Computed values

crystal	symmetry	case	theory	remark	result
PtPdNi2Si2	P4mm	Al substituting for Ni, 1 in 8	r²SCAN+rVV10	-	density of states within about 0.4 eV of the Fermi level 0.341 states/eV per atom
Cu₄Ag₂AsPS₈	Pm	-	HSE06	-	median energy of the optical transitions 6.279 eV; energy of mixing from AgCu2PS4 and AgCu2AsS4 in the Pmn21 structure 1.452 meV/atom
Mo₃TaC₂N₂	P6̄m2	(112̄0) slab, slab thickness = 7.2 Å	optB88-vdW	doubtful: it includes the strain energy of another functional's geometry	surface energy 3.19 J/m²
Ti-Ni-Au compound TiNi₄Au	F4̄3m	neutral missing Au atom (V(Au)), relative to the pure elements, supercell of 24 atoms	r²SCAN+rVV10	-	defect formation energy 2.70 eV
indium manganese gallium oxide (InMn₂GaO₆)	R3	neutral In on the Mn site (In(Mn)) (site 1 of 2), supercell of 40 atoms	PBEsol	-	net spin moment of the cell 28 μB; largest spin moment on one atom 3.768 μB
barium tantalum selenide (BaTa₂Se₆)	C2/m	-	HSE06	-	mean distance from Se to its nearest neighbour 2.460 Å
Mn-Al-Zn compound Mn₂AlZn	P4/mmm	-	rSCAN	-	density of states within about 0.4 eV of the Fermi level 0.493 states/eV per atom; spin polarisation near the Fermi level -39.08 %; largest spin moment on one atom 3.539 μB
Ta4Al3	P6/mmm	W substituting for Ta (8-fold site), 1 in 16	r²SCAN+D3(BJ)+SOC	doubtful: it includes the strain energy of another functional's geometry	substitution energy 0.50 eV
CaNiAgGe	P4/nmm	-	PBEsol	-	bulk modulus 58 GPa
Ta-Ru-Pt compound Ta₂RuPt	I4/mmm	(100) slab, slab thickness = 4.0 Å	r²SCAN+D3(BJ)-ATM+SOC	-	density of states within about 0.2 eV of the Fermi level 0.935 states/eV per atom
Pt-Ga-Sn compound Pt₄GaSn	P4/mmm	(101) slab, slab thickness = 13.7 Å	HSE06	doubtful	density of states within about 0.2 eV of the Fermi level 0.347 states/eV per atom
Au-Sn compound Au₈Sn	I4/mmm	-	r²SCAN+SOC	doubtful	density of states within about 0.2 eV of the Fermi level 0.302 states/eV per atom
CuScSrSeTe₂	Cmcm	-	HSE06	-	calculated band gap 1.12 eV
Hg-Tl compound HgTl	Pm3̄m	(110) slab, slab thickness = 5.3 Å	PBEsol	-	surface energy 0.34 J/m²
titanium niobium vanadium silicide (Ti₂NbVSi₄)	Pmmm	-	r²SCAN	-	lattice constant a 3.516 Å; lattice constant b 4.381 Å; lattice constant c 7.467 Å
titanium indium nitride (Ti₂InN)	R3̄m	-	mBEEF	-	density of states within about 0.4 eV of the Fermi level 0.557 states/eV per atom
Ru-Co-Ni compound Ru₃Co₂Ni	P3m1	(112̄0) slab, slab thickness = 5.3 Å	PBEsol	-	mean distance to the nearest neighbour 2.413 Å; distance between the film's outermost nuclei 3.878 Å; shortest distance between two atoms 2.307 Å
indium manganese vanadium fluoride (InMnVF₆)	P312	(112̄0) slab, slab thickness = 8.2 Å	r²SCAN	-	mean distance to the nearest neighbour 1.982 Å; distance between the film's outermost nuclei 7.429 Å; shortest distance between two atoms 1.839 Å
Pd-Au compound PdAu₈	I4/mmm	-	PET-MAD-S 1.6 (machine-learned potential)	-	lowest optical phonon at the zone centre (negative if imaginary) 66.13 cm⁻¹
Mg-Ga compound Mg₃Ga	Cmcm	-	PET-OMat-S (machine-learned potential)	-	bulk modulus 41 GPa
InAl5PAs5	P3m1	Sn substituting for In, 1 in 4	r²SCANh	-	calculated gap between filled and empty levels 0.000 eV
Ti2ZrMoTe8	P2/m	sheet, 1 layer	HSE06	not the ground state; doubtful: it includes the strain energy of another functional's geometry	energy of formation -0.71 eV per atom
barium zirconium titanium oxide (Ba₃ZrTi₂O₉)	Amm2	H replacing O (H(O)) (next to 1 Ti), 1 out of 18	r²SCAN	-	substitution energy 4.76 eV
gold monoiodide (AuI)	C2/m	freestanding sheet, 1L nanosheet	LDA	doubtful	mean electron mass 1.45 electron masses
Nb6PtGe	Pm-3	neutral Pt vacancy, 32-atom cell	rMS-RPBEl	-	density of states within about 0.4 eV of the Fermi level 1.136 states/eV per atom
Sc-Co-Au compound Sc₅Co₂Au	Fmmm	Cu replacing Au (Cu(Au)), 1 out of 4	HSE06	-	substitution energy 1.51 eV
beryllium cadmium selenide (BeCdSe₂)	I4̄2d	Ga replacing Be (Ga(Be)), 1 out of 8	HSE06	-	calculated widest gap near the Fermi level 2.273 eV; calculated gap between filled and empty levels 0.000 eV
In4P3As	R3m	-	MACE-MPA-0+D3(BJ) (machine-learned potential)	-	volume 26.6 Å³ per atom
Y₂Cu₂GeSn	P3m1	-	LDA	doubtful	density of states within about 0.4 eV of the Fermi level 0.213 states/eV per atom
Ti-Nb-Ru compound Ti₃NbRu₄	P4/mmm	(110) slab, slab thickness = 8.7 Å	PET-MAD-S 1.6 (machine-learned potential)	-	surface energy 2.60 J/m²
Sc-Zr-Zn compound ScZrZn₃	Cmcm	-	HSE06	-	calculated band gap 0.00 eV
potassium dichloroiodate(I) (KICl₂)	P6₃/mmc	-	DSH	-	calculated widest gap near the Fermi level 5.101 eV; calculated gap between filled and empty levels 5.101 eV